DFT results

Ga4GeBiAs2 [Pmm2] was studied in DFT-r2SCAN, where its bulk modulus equals 59 GPa.